formula & symmetry & method & remark & result & lab value \\
\hline
PbK₂H₂S₃ & #5 & r²SCAN & - & computed least direct gap 2.19 eV & - \\
YOBr₃ & #4 & HSE & - & computed least direct gap 2.92 eV & - \\
MgSn₂B₂O₆ & #147 & r2SCAN+rVV10 & - & computed least direct gap 3.60 eV & - \\
Li₅AsS₄Cl₂ & #38 & r²SCAN & - & computed least direct gap 2.43 eV & - \\
SrLiN & #62 & r²SCAN & - & computed least direct gap 1.16 eV & - \\
W₃O₁₂B₂ & #157 & HSE & - & computed least direct gap 3.70 eV; computed band gap with spin-orbit coupling 3.65 eV & - \\
MoKO₃F & #187 & HSE & - & computed least direct gap 5.43 eV; density 2.30 g/cm³; energy above competing phases 112 meV/atom & - \\
Sr4As2O & I4/mmm & HSE & - & computed least direct gap 1.90 eV & - \\
CsC₂O₂ & #12 & HSE & - & computed least direct gap 4.29 eV & - \\
GaInZnO₄ & #160 & HSE & - & computed least direct gap 3.01 eV & GaInZnO4 (R-3m): band gap 3.5 eV (single crystal) \\
LiBr₃·2H₂O & #10 & HSE & - & computed least direct gap 2.98 eV & - \\
TbK₃Cl₆ & #146 & HSE & 4f levels left out & computed least direct gap 6.82 eV & - \\
Nb₃SeBr₇ & #156 & HSE & - & computed least direct gap 1.55 eV & - \\
Pb3In2Se6 & C2/m & HSE & - & computed least direct gap 0.94 eV & - \\
Li2Cd3SiAs4 & P-42m & HSE & - & computed least direct gap 0.92 eV & - \\
TaNaKr₂F₆ & #225 & r2SCAN+rVV10 & - & computed least direct gap 6.10 eV & - \\
ReVO₆ & #79 & HSE & - & computed least direct gap 1.76 eV & - \\
TlI₃ & #12 & HSE & - & computed least direct gap 1.71 eV & - \\
jeppeite (K2Ti6O13) & C2/m & HSE & - & computed least direct gap 4.61 eV; density 3.59 g/cm³; energy above competing phases -17 meV/atom & band gap 3.5 eV (powder), density 3.3 g/cm³ (single crystal, 298 K) \\
PdBaF₆ & #166 & HSE & - & computed least direct gap 4.36 eV & - \\
NaCdF3 & R3c & HSE & - & computed least direct gap 5.62 eV & - \\
TiPdSr₂O₆ & #12 & HSE & - & computed least direct gap 2.37 eV & - \\
RaLiF₃ & #221 & HSE & - & computed least direct gap 9.10 eV; computed band gap with spin-orbit coupling 8.90 eV & - \\
P₄O₇S & #8 & HSE & - & computed least direct gap 5.24 eV & - \\